vdW-DF-cx gives a neutral Na vacancy defect (VNa) (site 1 of 2) in monoclinic Na3BS3 (sodium orthothioborate) (#15) (28-atom supercell, referenced to the pure elements) (remark: doubtful: it includes the strain energy of another functional's geometry) a formation energy of 3.04 eV.
r²SCAN gives neutral antisite P on the Sb sublattice (PSb) (site 1 of 2) in monoclinic In3Ga2P2Sb3 (#5) (30-atom supercell, referenced to the pure elements) a formation energy of -0.15 eV.
PET-MAD-S 1.6 (machine-learned potential) predicts that neutral antisite Mg on the Sn sublattice (MgSn) (site 1 of 2) in tetragonal Mg5AgSn4 (#123) (40-atom supercell, referenced to the pure elements) has a formation energy of -0.03 eV.
HSE06 predicts that neutral antisite Al on the Ga sublattice (AlGa) in tetragonal BeGaAlTe4 (#82) (35-atom supercell, referenced to the pure elements) has a formation energy of -0.34 eV.
PBEsol predicts that a neutral native As interstitial (As_{i}) in orthorhombic Sc3AsS2 (#71) (30-atom supercell, referenced to the pure elements) has a formation energy of 3.93 eV.
optB88-vdW gives a neutral Ir vacancy defect (VIr) in hexagonal IrB3 (#194) (32-atom simulation cell, Ir-rich chemical potentials) (remark: doubtful: it includes the strain energy of another functional's geometry) a formation energy of -0.04 eV.
r²SCAN predicts that neutral antisite Pb on the Sn sublattice (PbSn) in orthorhombic Pb3SnSe3Te (#38) (32-atom supercell, referenced to the pure elements) has a formation energy of -0.53 eV.
MACE-MPA-0+D3(BJ) (machine-learned potential) predicts that a neutral I vacancy defect (VI) (site 3 of 3) in monoclinic Y2I3 (#12) (30-atom simulation cell, I-rich chemical potentials) has a formation energy of 3.54 eV.
r2SCAN+D3(BJ)-ATM predicts that a neutral Ti vacancy defect (VTi) (site 1 of 3) in monoclinic Ti3Si5C8 (#6) (32-atom supercell, referenced to the pure elements) has a formation energy of 4.02 eV.
r²SCAN predicts that a neutral La-on-Zr antisite (site 2 of 2) in La4Zr3O12 (R-3) (38-atom cell, from the pure elements) has a formation energy of 3.99 eV.
HSE06 predicts that a neutral Pt vacancy defect (VPt) (site 2 of 3) in rhombohedral Th3Pt4 (#148) (28-atom simulation cell, Th-rich chemical potentials) (remark: doubtful: it includes the strain energy of another functional's geometry) has a formation energy of -0.32 eV.
PBEsol gives a neutral N vacancy (site 2 of 6) in Ga7AlN6P2 (Cm) (32-atom cell, from the pure elements) a formation energy of 3.88 eV.
r2SCAN+SOC predicts that neutral antisite Al on the Hf sublattice (AlHf) in orthorhombic Hf2Ti2Al3 (#65) (28-atom supercell, referenced to the pure elements) (remark: doubtful: it includes the strain energy of another functional's geometry) has a formation energy of 0.78 eV.
LDA predicts that a neutral Hg vacancy defect (VHg) (site 3 of 7) in monoclinic Hg7SeTe6 (#8) (42-atom supercell, referenced to the pure elements) (remark: doubtful: it includes the strain energy of another functional's geometry) has a formation energy of 1.79 eV.
SevenNet-l3i5 (machine-learned potential) predicts that neutral antisite Ga on the Cu sublattice (GaCu) in rhombohedral CuGaSn2O6 (#146) (40-atom supercell, referenced to the pure elements) has a formation energy of -1.12 eV.
r2SCAN+rVV10 predicts that a neutral F vacancy defect (VF) (site 1 of 3) in a sheet of Ge2SnF8 (33-atom supercell, referenced to the pure elements) has a formation energy of 4.39 eV.